First-principles data

formula & symmetry & functional & result \\
\hline
KBaZrSbO6 & P4/mmm, No. 123 & r²SCAN & density 5.85 g/cm³; cohesive energy 5.52 eV/atom \\
CsSrMnCrN4 & Pbcm, No. 57 & GGA-PBEsol & density 4.92 g/cm³; energy above competing phases -1 meV/atom; states at Fermi level 0.18 per eV per atom \\
Ra9Pd6O2 & R-3, No. 148 & r²SCAN & density 7.91 g/cm³; energy above competing phases 48 meV/atom; cohesive energy 3.46 eV/atom; states at Fermi level 0.52 per eV per atom \\
Ba2PbMoO6 & Cmc21 & r²SCAN & density 5.27 g/cm³; energy above competing phases 77 meV/atom; cohesive energy 5.39 eV/atom \\
Ca2Ti5O9 & P-1, No. 2 & r2SCAN+U & density 4.37 g/cm³; energy above competing phases 22 meV/atom \\
Ti2Mo6Al & P-3m1, No. 164 & r²SCAN & density 8.22 g/cm³; cohesive energy 5.32 eV/atom; states at Fermi level 0.742 per eV per atom \\
Ba2PdHO2 & Immm & r2SCAN+rVV10 & density 6.80 g/cm³; energy above competing phases 68 meV/atom; cohesive energy 4.69 eV/atom; states at Fermi level 0.07 per eV per atom \\
CrTi2O5 & Cmcm, No. 63 & r²SCAN & density 4.17 g/cm³; energy above competing phases 37 meV/atom; cohesive energy 6.35 eV/atom \\